DFT results

trigonal Hf5Si3 (P-31m, No. 162), Mo incorporated on the Hf sublattice (Mo_Hf) (8-fold site), 1-in-30 replacement / PBEsol / density of states within about 0.4 eV of the Fermi level: 0.483 states/eV per atom
tetragonal CsBr2 (I4/mmm, No. 139), (110)-oriented surface, film 13.8 angstroms in thickness / PBEsol / ionization energy: 5.62 eV